Computed values

crystal  case  functional  remark  result
H-Si(110) surface with each top Si atom singly terminated  etch step (*Si)(*SiH)2SiCl + H2O(g) → (*Si)(*SiH)SiCl(OH) + *SiH2 (H2O breaking the Si-Si chain bond), 1.25 nm² cell  transition-state theory on HSE06-D3(BJ)//r²SCAN+rVV10 with a ωB97M-V cluster correction  r2SCAN+rVV10 missed its lab check on barriers  log10 of the rate of crossing the barrier in s⁻¹ (from the gas at 1 Torr, per free site, 25 °C) -38.8; log10 of the rate of crossing the barrier in s⁻¹ (from the gas at 1 Torr, per free site, 250 °C) -21.1; log10 of the rate of crossing the barrier in s⁻¹ (from the gas at 1 Torr, per free site, 600 °C) -11.5; log10 of the rate constant of crossing the barrier in s⁻¹ (from the adsorbed state, 25 °C) -32.9; log10 of the rate constant of crossing the barrier in s⁻¹ (from the adsorbed state, 250 °C) -14.5
amorphous SiO$_2$ surface bearing 1.4 free OH groups per square nanometer  etch step (*O)3Si(OH) + HF(g) → (*O)3SiF + H2O(g) (HF replacing OH), at the Si that starts bonded to O at 1.62, O at 1.64, O at 1.64 and O at 1.66 Å, whose 1.62 Å bond breaks, 1.45 nm² cell  transition-state theory on RPBE//r²SCAN+rVV10  r2SCAN+rVV10 missed its lab check on barriers; one patch of a glass that a learned potential made; one site of one small amorphous model; other bonds change too; the surface is metastable, as it has a lower form  log10 of the rate of crossing the barrier in s⁻¹ (from the gas at 1 Torr, per free site, 25 °C) -16.6; log10 of the rate of crossing the barrier in s⁻¹ (from the gas at 1 Torr, per free site, 250 °C) -8.6; log10 of the rate of crossing the barrier in s⁻¹ (from the gas at 1 Torr, per free site, 600 °C) -4.3